Relaxed structures from a DFT study of interstitial H near the interface of GeO2 on Ge(110)

They can include metastable forms and reference structures, such as a clean host or a free molecule. Learned potentials proposed many of the starting structures, and made any amorphous part.

A periodic cell (Ge127H5O71, net moment 1 μB), relaxed in r2SCAN:
203
Lattice="11.3532 0 0 0 12.0419 0 -0.2367 0.3268 27.2834" pbc="T T T"
Ge 2.726 2.109 0.685
Ge 2.599 6.188 0.733
Ge 2.54 10.029 0.754
Ge 8.364 10.112 0.797
Ge 1.29 0.125 0.863
Ge 7.071 0.137 0.895
Ge 1.293 4.108 0.853
Ge 8.445 6.11 0.855
Ge 1.019 8.053 0.908
Ge 8.607 1.996 0.961
Ge 7.185 4.021 0.966
Ge 7.037 8.094 1.066
Ge 4.183 2.109 2.716
Ge 4.193 6.117 2.716
Ge 5.523 0.056 2.785
Ge 4.073 10.08 2.784
Ge 9.778 10.145 2.832
Ge 11.305 0.049 2.924
Ge 5.634 4.087 2.869
Ge 11.301 4.14 2.921
Ge 9.798 6.096 2.898
Ge 9.961 2.095 2.956
Ge 5.575 8.128 2.997
Ge 11.164 8.127 2.996
Ge 6.968 0.078 4.808
Ge 2.773 2.09 4.769
Ge 2.8 6.106 4.788
Ge 1.374 0.064 4.899
Ge 8.421 2.083 4.864
Ge 1.383 4.111 4.886
Ge 7.003 4.096 4.901
Ge 8.419 6.095 4.927
Ge 1.353 8.1 4.893
Ge 2.77 10.102 4.862
Ge 8.409 10.136 4.86
Ge 7.011 8.111 4.972
Ge 5.601 0.09 6.837
Ge 4.178 2.09 6.808
Ge 4.203 6.109 6.837
Ge 9.864 10.112 6.846
Ge 11.283 0.081 6.879
Ge 9.866 2.088 6.858
Ge -0.06 4.098 6.879
Ge 5.604 4.092 6.896
Ge 9.868 6.097 6.914
Ge 11.286 8.102 6.891
Ge 4.201 10.107 6.863
Ge 5.62 8.108 6.974
Ge 2.76 2.089 8.82
Ge 2.786 6.106 8.849
Ge 7.062 12.124 8.814
Ge 8.476 2.093 8.868
Ge 1.359 4.109 8.886
Ge 7.053 4.094 8.886
Ge 8.48 6.098 8.944
Ge 1.356 8.097 8.888
Ge 2.771 10.111 8.855
Ge 8.468 10.105 8.865
Ge 1.349 12.118 8.881
Ge 7.055 8.092 8.97
Ge 4.215 2.082 10.794
Ge 4.24 10.097 10.82
Ge 5.633 12.117 10.789
Ge 9.915 2.12 10.861
Ge -0.034 4.124 10.914
Ge 5.624 4.09 10.866
Ge 4.208 6.088 10.869
Ge -0.022 8.104 10.92
Ge 9.898 10.091 10.858
Ge -0.058 12.116 10.893
Ge 9.865 6.111 10.99
Ge 5.636 8.091 10.985
Ge 7.169 12.128 12.689
Ge 2.8 2.055 12.785
Ge 8.48 2.127 12.83
Ge 1.426 12.07 12.848
Ge 1.386 4.065 12.922
Ge 6.956 4.088 12.922
Ge 2.817 6.085 12.895
Ge 1.472 8.13 12.89
Ge 2.926 10.136 12.856
Ge 8.495 10.069 12.854
Ge 8.391 6.097 13.008
Ge 6.997 8.133 13.072
Ge 5.894 0.256 14.704
Ge 9.897 1.945 14.819
Ge 4.209 2.022 14.775
Ge -0.013 8.063 14.832
Ge 9.899 10.022 14.841
Ge 4.401 10.361 14.85
Ge -0.041 11.99 14.801
Ge -0.114 3.998 14.894
Ge 5.475 4.115 14.929
Ge 9.937 6.064 14.936
Ge 4.175 6.22 14.962
Ge 5.549 8.235 15.166
O 7.077 0.355 16.08
O 3.042 1.63 16.071
O 6.763 3.89 16.147
H 9.003 10.001 16.079
O 3.183 10.685 16.089
O 3.036 6.208 16.332
O 0.887 4.077 16.374
O 0.842 8.142 16.397
O 0.797 11.88 16.371
O 9.149 6.312 16.526
Ge 8.514 1.223 16.685
Ge 2.488 12.147 16.731
O 6.236 8.111 16.817
H 6.424 11.397 17.182
Ge 2.076 7.311 17.283
O 5.728 10.838 17.591
O 9.312 12.023 17.696
O -0.09 1.877 17.756
Ge 0.326 3.546 17.942
Ge 6.955 3.653 17.868
O 8.054 2.314 17.987
O 3.002 8.575 18.042
Ge 6.232 9.28 18.148
Ge 9.214 5.756 18.178
O 2.832 0.27 18.425
O 10.303 4.447 18.503
O 1.359 6.343 18.547
O 7.621 5.109 18.553
O 5.486 3.178 18.682
Ge 10.556 0.61 18.754
O 7.855 9.203 18.801
O 1.606 3.618 19.114
O 9.589 7.046 19.306
O 0.308 11.409 19.29
O 3.895 5.296 19.491
O 5.226 8.993 19.545
Ge 2.15 5.195 19.615
Ge 3.508 8.89 19.684
Ge 1.956 11.71 19.809
Ge 8.362 8.069 20.024
Ge 4.862 3.972 20.108
O 10.077 1.422 20.196
O 2.665 10.236 20.397
O 7.032 7.039 20.471
O 3.265 7.619 20.84
O 2.004 0.839 21.102
O 3.706 3.112 21.076
O 6.232 4.354 21.115
O 1.526 5.511 21.216
O 7.507 0.944 21.302
O 8.863 8.953 21.454
O 4.724 0.504 21.634
Ge 9.059 1.685 21.561
O 8.857 3.407 21.706
Ge 6.799 5.875 21.727
H 9.724 3.826 21.777
Ge 3.386 1.591 21.857
Ge 2.064 7.011 21.927
O 0.727 8.122 22.102
O 6.391 10.455 22.086
Ge 6.303 12.2 22.288
O 5.428 6.52 22.617
O 8.244 5.839 22.73
Ge 7.791 9.584 22.7
O 9.96 1.17 22.975
O 0.13 10.771 22.985
O 2.939 1.86 23.526
O 2.801 6.602 23.458
Ge 0.386 9.13 23.481
O 8.606 10.855 23.538
Ge 10.135 11.654 23.705
O 7.236 8.376 23.822
O 6.437 0.765 23.924
O 10.292 4.304 24.033
Ge 5.755 7.467 24.03
Ge 8.744 5.104 24.239
O 10.243 8.603 24.254
O 4.644 3.882 24.388
O 4.45 8.517 24.567
O 1.638 8.882 24.712
Ge 3.132 3.07 24.776
O 7.509 4.018 24.838
O 1.848 4.265 24.756
Ge 2.121 7.18 24.943
H 4.023 12.284 24.977
O 0.508 6.44 25.136
Ge 0.177 3.903 25.209
O 0.325 2.151 25.27
O 6.072 6.32 25.303
Ge 5.493 12.223 25.291
Ge 5.912 4.58 25.352
O 10.418 11.724 25.419
O 9.053 6.362 25.463
Ge 10.446 7.415 25.527
O 6.014 10.565 25.653
Ge 4.764 9.411 26.061
Ge 10.829 1.09 26.394
O 3.272 2.308 26.351
O 3.072 6.81 26.355
O 3.371 10.316 26.596
O 5.986 1.062 26.713
O 9.354 1.986 26.782
O -0.212 4.425 26.85
H 9.023 10.383 26.849
O 5.642 4.198 27.021
O 10.693 8.181 27.082
O 5.38 8.317 27.248

A periodic cell (Ge127H5O71, charge -1), relaxed in r2SCAN:
203
Lattice="11.3532 0 0 0 12.0419 0 -0.2367 0.3268 27.2834" pbc="T T T"
Ge 2.776 2.082 0.697
Ge 8.478 6.106 0.738
Ge 7.229 3.981 0.827
Ge 2.623 6.155 0.752
Ge 2.687 10.023 0.758
Ge 8.381 10.107 0.768
Ge 1.359 0.093 0.851
Ge 7.061 0.107 0.918
Ge 8.63 1.941 0.919
Ge 1.332 4.058 0.898
Ge 7.055 8.086 0.991
Ge 1.189 8.114 1.051
Ge 4.245 2.098 2.71
Ge 4.228 6.084 2.709
Ge 5.58 0.047 2.845
Ge 5.71 4.078 2.794
Ge 9.868 6.083 2.824
Ge 4.163 10.075 2.794
Ge 9.796 10.121 2.815
Ge 9.977 2.067 2.93
Ge -0.02 4.103 2.94
Ge -0.019 12.062 2.896
Ge 5.63 8.093 2.958
Ge 11.213 8.124 3.046
Ge 2.802 2.078 4.755
Ge 2.823 6.083 4.79
Ge 2.797 10.08 4.848
Ge 7.003 0.066 4.854
Ge 8.451 2.067 4.86
Ge 1.398 4.09 4.908
Ge 7.029 4.079 4.862
Ge 8.448 6.08 4.856
Ge 1.375 8.079 4.942
Ge 8.43 10.116 4.855
Ge 1.396 12.087 4.88
Ge 7.031 8.09 4.957
Ge 4.179 2.074 6.808
Ge 4.202 6.088 6.848
Ge 9.873 2.072 6.866
Ge -0.058 4.085 6.891
Ge 5.613 4.077 6.864
Ge 9.863 6.081 6.886
Ge 11.287 8.083 6.918
Ge 4.202 10.089 6.864
Ge 9.867 10.095 6.851
Ge -0.06 12.105 6.868
Ge 5.604 12.115 6.863
Ge 5.623 8.087 6.962
Ge 2.743 2.075 8.817
Ge 7.043 12.107 8.848
Ge 8.461 2.077 8.876
Ge 1.339 4.095 8.906
Ge 7.033 4.077 8.871
Ge 2.772 6.09 8.866
Ge 8.462 6.082 8.931
Ge 1.336 8.078 8.916
Ge 2.756 10.091 8.856
Ge 8.448 10.086 8.867
Ge 1.332 12.101 8.885
Ge 7.031 8.075 8.977
Ge 4.175 2.065 10.802
Ge 5.586 4.076 10.847
Ge 4.202 10.08 10.834
Ge 5.596 12.102 10.82
Ge 9.873 2.107 10.888
Ge -0.07 4.114 10.927
Ge 4.17 6.075 10.9
Ge -0.061 8.083 10.937
Ge 9.855 10.07 10.871
Ge 11.25 12.096 10.891
Ge 9.816 6.093 11.01
Ge 5.605 8.075 11.005
Ge 7.112 12.117 12.736
Ge 2.72 2.025 12.774
Ge 8.419 2.118 12.86
Ge 1.328 4.051 12.944
Ge 6.891 4.085 12.909
Ge 2.772 6.077 12.94
Ge 1.401 8.107 12.919
Ge 2.859 10.116 12.858
Ge 8.438 10.058 12.867
Ge 1.347 12.047 12.861
Ge 8.35 6.077 13.06
Ge 6.951 8.116 13.107
Ge 5.827 0.253 14.759
Ge 4.105 1.99 14.767
Ge -0.12 8.014 14.842
Ge 11.216 11.977 14.818
Ge 9.801 1.931 14.875
Ge 11.162 3.983 14.907
Ge 5.354 4.091 14.882
Ge 9.829 9.999 14.856
Ge 4.325 10.357 14.852
Ge 4.119 6.24 15.035
Ge 9.829 6.024 15.072
Ge 5.507 8.261 15.23
O 6.631 3.672 16.05
O 2.961 1.579 16.076
H 8.924 10.006 16.088
O 3.066 10.649 16.058
O 6.955 0.34 16.177
O 0.864 4.018 16.346
O 2.998 6.268 16.418
O 0.77 8.15 16.374
O 0.693 11.858 16.389
O 9.105 6.265 16.634
Ge 2.385 12.103 16.738
Ge 8.384 1.252 16.76
O 6.169 8.242 16.89
Ge 1.944 7.324 17.333
H 6.176 11.465 17.357
O 5.47 10.907 17.746
O 11.17 1.885 17.779
Ge 6.795 3.707 17.794
O 9.176 12.094 17.824
Ge 0.228 3.568 17.918
O 7.929 2.402 18.015
O 2.712 8.652 18.15
O 7.3 5.295 18.251
Ge 6.03 9.351 18.276
O 10.16 4.427 18.363
Ge 9.031 5.777 18.422
O 2.704 12.242 18.433
O 5.342 3.244 18.65
O 1.222 6.302 18.552
Ge 10.408 0.74 18.866
O 9.349 7.402 19.039
O 1.531 3.593 19.071
O 7.548 9.376 19.109
O 3.785 5.368 19.474
O 0.134 11.555 19.486
Ge 2.057 5.161 19.601
O 4.996 8.843 19.592
Ge 3.278 8.882 19.786
Ge 1.836 11.757 19.862
Ge 4.838 4.108 20.094
Ge 8.121 8.057 20.144
O 9.862 1.721 20.201
O 8.773 5.301 20.355
O 2.513 10.281 20.492
H 8.899 4.368 20.579
O 2.992 7.618 20.928
O 6.229 4.595 20.983
O 1.992 0.952 21.075
O 3.76 3.202 21.128
O 1.435 5.357 21.219
Ge 7.185 6.07 21.312
O 7.546 0.734 21.408
O 4.707 0.552 21.65
O 8.739 8.982 21.559
Ge 9.029 1.59 21.71
Ge 3.381 1.666 21.849
Ge 1.875 6.848 21.993
O 8.695 3.231 22.157
O 5.738 6.948 22.165
O 0.433 7.797 22.233
O 6.274 10.415 22.298
Ge 6.231 12.162 22.38
O 10.121 0.995 22.93
O 8.028 5.795 22.891
Ge 7.731 9.58 22.86
O 0.014 10.501 22.982
O 2.832 1.874 23.503
Ge 8.629 4.305 23.533
O 2.67 6.428 23.496
Ge 0.215 8.886 23.569
O 8.555 10.863 23.698
Ge 10.156 11.511 23.745
Ge 5.852 7.39 23.82
O 6.327 0.795 23.997
O 7.261 8.416 24.06
O 10.235 4.509 24.206
O 4.591 3.791 24.314
O 4.487 8.377 24.457
O 10.126 8.415 24.474
O 7.494 3.727 24.748
O 1.582 8.728 24.682
Ge 3.069 3.056 24.768
O 1.789 4.261 24.88
Ge 2.062 7.047 25.003
H 3.927 12.222 25.019
O 6.003 6.169 25.056
O 0.236 2.141 25.203
Ge 5.95 4.45 25.182
Ge 0.097 3.897 25.287
Ge 5.396 12.172 25.342
O 10.583 11.62 25.426
O 0.459 6.386 25.487
O 5.977 10.527 25.633
Ge 10.444 7.442 25.894
Ge 4.793 9.269 25.933
O 3.247 2.273 26.334
Ge 10.891 1.028 26.373
O 9.084 6.504 26.428
O 3.095 6.764 26.381
O 3.385 10.143 26.535
O 5.844 0.977 26.805
O 9.34 1.786 26.764
H 9.033 10.419 26.815
O 5.704 4.148 26.886
O 11.11 4.233 26.987
O 5.436 8.221 27.159
O 10.917 8.516 27.193

A periodic cell (Ge127H5O71, charge +1), relaxed in HSE06:
203
Lattice="11.3532 0 0 0 12.0419 0 -0.2367 0.3268 27.2834" pbc="T T T"
Ge 2.756 2.11 0.703
Ge 8.479 6.133 0.728
Ge 2.611 6.169 0.759
Ge 2.662 10.068 0.812
Ge 8.397 10.114 0.811
Ge 1.335 0.12 0.871
Ge 7.096 0.127 0.911
Ge 7.255 3.994 0.899
Ge 1.305 4.08 0.865
Ge 8.653 1.965 0.97
Ge 1.185 8.137 1.04
Ge 7.054 8.104 1.035
Ge 4.243 2.127 2.707
Ge 4.224 6.106 2.714
Ge 5.583 0.079 2.817
Ge 5.705 4.109 2.822
Ge 9.871 6.109 2.813
Ge 4.169 10.107 2.81
Ge 9.812 10.143 2.842
Ge -0.014 0.044 2.924
Ge -0.02 4.131 2.924
Ge 9.998 2.089 2.964
Ge 5.621 8.114 2.983
Ge 11.22 8.143 3.041
Ge 7.014 0.096 4.827
Ge 2.816 2.107 4.755
Ge 2.836 6.108 4.79
Ge 8.459 6.107 4.845
Ge 1.422 0.072 4.887
Ge 8.458 2.095 4.866
Ge 1.416 4.118 4.887
Ge 7.043 4.107 4.874
Ge 1.396 8.104 4.93
Ge 2.813 10.106 4.858
Ge 8.439 10.144 4.863
Ge 7.047 8.116 4.961
Ge 5.624 0.103 6.837
Ge 4.206 2.106 6.801
Ge 4.231 6.118 6.835
Ge 9.895 10.126 6.843
Ge -0.036 0.094 6.862
Ge 9.9 2.101 6.851
Ge -0.033 4.112 6.871
Ge 5.634 4.107 6.869
Ge 9.894 6.109 6.858
Ge -0.043 8.113 6.903
Ge 4.233 10.117 6.857
Ge 5.648 8.115 6.961
Ge 2.779 2.106 8.81
Ge 8.492 2.108 8.849
Ge 2.806 6.121 8.843
Ge 2.788 10.121 8.84
Ge 7.079 12.14 8.809
Ge 1.378 4.127 8.879
Ge 7.072 4.109 8.86
Ge 8.497 6.112 8.896
Ge 1.375 8.108 8.893
Ge 8.483 10.121 8.854
Ge 1.373 12.132 8.866
Ge 7.075 8.107 8.96
Ge 4.225 2.099 10.79
Ge 9.925 2.139 10.838
Ge 5.631 4.108 10.836
Ge 4.253 10.109 10.801
Ge 9.908 10.108 10.846
Ge 5.638 12.131 10.777
Ge -0.027 4.144 10.897
Ge 4.22 6.108 10.863
Ge -0.02 8.121 10.909
Ge -0.053 12.135 10.866
Ge 9.869 6.129 10.954
Ge 5.652 8.108 10.978
Ge 7.174 12.137 12.67
Ge 2.799 2.078 12.782
Ge 8.47 2.145 12.791
Ge 8.511 10.089 12.847
Ge 2.912 10.152 12.82
Ge 1.428 12.093 12.816
Ge 1.383 4.085 12.909
Ge 6.955 4.109 12.889
Ge 2.808 6.113 12.88
Ge 1.459 8.149 12.878
Ge 8.384 6.118 12.969
Ge 7.002 8.162 13.074
Ge 5.879 0.271 14.671
Ge 9.885 1.944 14.769
Ge 4.213 2.046 14.772
Ge -0.025 8.066 14.822
Ge 9.914 10.043 14.838
Ge 4.361 10.394 14.812
Ge -0.03 12.013 14.769
Ge 11.218 4.006 14.868
Ge 5.447 4.162 14.872
Ge 9.917 6.073 14.9
Ge 4.163 6.265 14.941
Ge 5.533 8.287 15.164
O 7.032 0.366 16.069
O 3.141 1.645 16.138
O 6.711 4.039 16.122
H 9.021 10.045 16.081
O 3.15 10.719 16.059
O 3.074 6.254 16.348
O 0.797 12.015 16.343
O 0.851 4.08 16.354
O 0.806 8.088 16.397
O 9.109 6.286 16.486
Ge 8.483 1.225 16.624
Ge 2.487 12.178 16.727
O 6.149 8.236 16.846
H 6.326 11.485 17.212
Ge 2.069 7.318 17.282
O 5.639 10.968 17.68
O 9.246 12.082 17.721
O 11.168 1.964 17.822
Ge 6.948 3.708 17.8
O 8.059 2.39 17.867
Ge 0.317 3.611 17.94
Ge 9.202 5.805 18.149
O 2.915 8.609 18.074
Ge 6.106 9.387 18.185
O 2.72 0.234 18.442
O 10.363 4.583 18.535
O 7.644 5.104 18.569
O 1.41 6.336 18.561
O 5.521 3.158 18.651
Ge 10.426 0.731 18.795
O 7.727 9.317 18.848
O 1.645 3.626 19.059
O 9.502 7.144 19.236
O 0.13 11.549 19.425
Ge 2.176 5.182 19.618
O 3.93 5.255 19.577
O 5.093 9.076 19.573
Ge 3.381 8.913 19.724
Ge 1.825 11.726 19.82
Ge 8.289 8.141 19.984
Ge 4.873 3.886 20.08
O 9.805 1.623 20.177
O 6.953 7.101 20.427
O 2.466 10.227 20.403
O 3.139 7.642 20.882
O 1.926 0.869 21.096
O 3.822 2.999 21.11
O 6.295 4.324 21.058
O 1.539 5.435 21.214
O 7.4 0.662 21.283
O 8.791 8.94 21.459
Ge 8.92 1.398 21.61
H 7.622 3.417 21.589
Ge 6.705 5.931 21.642
O 4.59 0.341 21.671
Ge 3.329 1.521 21.873
Ge 1.975 6.943 21.96
O 8.41 3.095 22.112
O 0.559 7.938 22.169
O 6.273 10.284 22.193
Ge 6.153 12.016 22.316
O 8.152 5.674 22.62
O 5.359 6.463 22.599
Ge 7.729 9.478 22.747
O 9.904 0.99 22.958
O -0.012 10.571 23.032
O 2.89 1.828 23.528
O 2.672 6.514 23.501
Ge 8.6 4.282 23.55
Ge 0.239 8.937 23.553
O 8.513 10.756 23.604
O 7.239 8.19 23.788
Ge 10.065 11.495 23.778
O 6.346 0.701 23.888
Ge 5.731 7.355 24.047
O 10.229 4.327 24.061
O 4.558 3.868 24.366
O 10.138 8.414 24.41
O 4.46 8.428 24.566
O 7.413 3.755 24.677
O 1.561 8.761 24.703
Ge 3.059 3.049 24.763
O 1.746 4.212 24.75
Ge 2.012 7.072 25.002
H 3.987 12.276 25.043
O 0.214 2.077 25.183
Ge 0.098 3.822 25.236
Ge 5.901 4.455 25.288
O 6.108 6.175 25.258
Ge 5.464 12.181 25.316
O 0.407 6.391 25.385
O 10.393 11.648 25.459
O 5.986 10.518 25.595
Ge 10.439 7.472 25.862
Ge 4.761 9.357 26.032
O 3.227 2.312 26.336
Ge 10.844 1.025 26.4
O 9.074 6.554 26.406
O 3.041 6.751 26.364
O 3.383 10.258 26.586
O 6.005 1.001 26.718
O 9.364 1.892 26.792
O -0.228 4.255 26.898
H 9.042 10.391 26.855
O 5.736 4.063 26.954
O 10.956 8.537 27.134
O 5.426 8.277 27.197

A periodic cell (Ge127H5O71, net moment 1 μB), relaxed in HSE06:
203
Lattice="11.3532 0 0 0 12.0419 0 -0.2367 0.3268 27.2834" pbc="T T T"
O 5.612 7.984 0
Ge 2.725 2.08 0.708
Ge 2.599 6.153 0.761
Ge 2.524 9.998 0.771
Ge 8.366 10.089 0.828
Ge 1.285 0.099 0.886
Ge 7.084 0.121 0.915
Ge 1.291 4.076 0.865
Ge 8.441 6.096 0.875
Ge 1.007 8.01 0.912
Ge 8.621 1.977 1.003
Ge 7.198 3.995 0.99
Ge 7.028 8.078 1.099
Ge 4.18 2.093 2.735
Ge 4.19 6.099 2.737
Ge 5.517 0.038 2.793
Ge 4.061 10.062 2.798
Ge 5.632 4.072 2.881
Ge 11.298 4.126 2.933
Ge 9.795 6.081 2.917
Ge 9.777 10.13 2.859
Ge 11.304 12.073 2.948
Ge 9.967 2.079 2.994
Ge 5.564 8.114 3.024
Ge 11.161 8.111 3.007
Ge 6.96 0.066 4.817
Ge 2.77 2.081 4.785
Ge 2.796 6.095 4.805
Ge 8.411 2.072 4.884
Ge 1.379 4.102 4.899
Ge 6.996 4.085 4.914
Ge 8.412 6.084 4.94
Ge 1.35 8.089 4.904
Ge 2.766 10.091 4.879
Ge 8.402 10.125 4.88
Ge 1.374 12.095 4.919
Ge 7.006 8.101 4.994
Ge 5.593 0.085 6.846
Ge 4.171 2.086 6.823
Ge 9.859 2.083 6.872
Ge 5.596 4.088 6.907
Ge 11.286 4.093 6.888
Ge 4.197 6.105 6.85
Ge 9.862 6.093 6.923
Ge 11.279 8.097 6.898
Ge 4.197 10.101 6.876
Ge 9.858 10.109 6.862
Ge 11.276 12.119 6.892
Ge 5.614 8.103 6.993
Ge 2.753 2.09 8.833
Ge 7.053 12.126 8.82
Ge 8.466 2.096 8.877
Ge 1.352 4.111 8.894
Ge 7.045 4.097 8.893
Ge 2.779 6.108 8.859
Ge 8.473 6.099 8.95
Ge 1.348 8.098 8.894
Ge 2.762 10.111 8.863
Ge 8.457 10.107 8.877
Ge 1.343 12.12 8.89
Ge 7.049 8.094 8.986
Ge 4.207 2.089 10.808
Ge 4.234 10.102 10.823
Ge 5.623 12.123 10.793
Ge 9.906 2.13 10.864
Ge -0.043 4.133 10.918
Ge 5.614 4.098 10.87
Ge 4.199 6.098 10.878
Ge -0.035 8.113 10.922
Ge 9.888 10.098 10.866
Ge -0.07 12.124 10.895
Ge 9.855 6.119 10.993
Ge 5.631 8.098 11
Ge 7.165 12.135 12.685
Ge 2.789 2.07 12.798
Ge 8.466 2.139 12.826
Ge 1.418 12.084 12.84
Ge 1.375 4.079 12.927
Ge 6.946 4.101 12.921
Ge 2.797 6.107 12.895
Ge 1.453 8.149 12.89
Ge 2.913 10.149 12.854
Ge 8.494 10.081 12.868
Ge 8.38 6.109 13.006
Ge 6.991 8.149 13.088
Ge 5.888 0.275 14.697
Ge 4.208 2.042 14.784
Ge 9.889 1.954 14.805
Ge -0.025 8.073 14.839
Ge 4.38 10.389 14.846
Ge -0.039 12.012 14.793
Ge -0.127 4.01 14.894
Ge 5.444 4.153 14.908
Ge 9.921 6.077 14.93
Ge 9.902 10.044 14.856
Ge 4.156 6.255 14.954
Ge 5.538 8.268 15.176
O 7.07 0.382 16.067
O 3.107 1.645 16.125
H 9.015 10.04 16.102
O 3.165 10.721 16.081
O 6.698 4.015 16.158
O 3.046 6.244 16.341
O 0.87 4.075 16.37
O 0.827 8.12 16.401
O 0.801 11.968 16.355
O 9.118 6.314 16.508
Ge 8.507 1.237 16.671
Ge 2.485 12.176 16.742
O 6.2 8.187 16.835
H 6.397 11.458 17.178
Ge 2.074 7.326 17.293
O 5.701 10.91 17.593
O 9.279 12.088 17.745
O -0.144 1.937 17.804
Ge 6.947 3.712 17.847
O 8.053 2.39 17.908
Ge 0.319 3.591 17.952
O 2.974 8.597 18.055
Ge 9.21 5.809 18.169
Ge 6.187 9.356 18.162
O 2.762 0.256 18.445
O 10.342 4.552 18.5
O 7.641 5.131 18.568
O 1.393 6.356 18.565
O 5.529 3.19 18.717
Ge 10.465 0.731 18.833
O 7.801 9.283 18.826
O 1.619 3.644 19.099
O 9.552 7.134 19.256
O 0.2 11.544 19.419
O 3.908 5.279 19.537
O 5.169 9.091 19.547
Ge 2.162 5.204 19.63
Ge 3.459 8.928 19.696
Ge 1.885 11.743 19.838
Ge 8.337 8.133 20.011
Ge 4.881 3.965 20.13
O 9.901 1.645 20.184
O 2.551 10.238 20.385
O 7.016 7.093 20.456
O 3.255 7.647 20.843
O 2.019 0.865 21.123
O 3.802 3.07 21.132
O 6.269 4.412 21.11
O 1.566 5.511 21.233
O 7.563 0.616 21.298
O 8.84 8.954 21.469
O 4.725 0.438 21.635
Ge 8.98 1.584 21.64
H 7.657 3.421 21.636
Ge 6.798 5.959 21.728
Ge 3.417 1.553 21.886
Ge 2.091 7.005 21.948
O 8.477 3.174 22.091
O 0.754 8.101 22.147
O 6.332 10.319 22.218
Ge 6.275 12.066 22.303
O 5.442 6.56 22.638
O 8.251 5.811 22.688
Ge 7.8 9.526 22.763
O 10.027 1.063 22.924
O 0.16 10.726 23.076
O 2.827 6.596 23.474
Ge 0.408 9.082 23.537
O 3.001 1.811 23.558
O 8.621 10.797 23.583
Ge 10.145 11.597 23.746
O 6.419 0.698 23.909
O 7.281 8.301 23.877
O 10.322 4.228 24.02
Ge 5.769 7.452 24.086
Ge 8.776 5.017 24.161
O 10.266 8.549 24.287
O 4.661 3.845 24.422
O 4.48 8.514 24.607
O 1.867 4.206 24.75
Ge 3.157 3.031 24.799
O 7.511 4.002 24.805
O 1.648 8.817 24.764
Ge 2.123 7.117 24.965
H 4.04 12.262 25.042
O 0.516 6.381 25.114
Ge 0.196 3.862 25.202
O 0.336 2.114 25.3
O 6.034 6.282 25.334
Ge 5.519 12.199 25.317
Ge 5.939 4.545 25.363
O 9.072 6.266 25.408
Ge 10.443 7.326 25.524
O 10.377 11.72 25.458
O 6.017 10.548 25.711
Ge 4.763 9.402 26.099
Ge 10.829 1.073 26.421
O 3.275 2.292 26.382
O 3.056 6.75 26.382
O 3.369 10.295 26.63
O 6.05 1.046 26.713
O 9.38 1.981 26.84
O -0.174 4.398 26.839
H 9.034 10.349 26.887
O 5.691 4.15 27.027
O 10.702 8.079 27.082
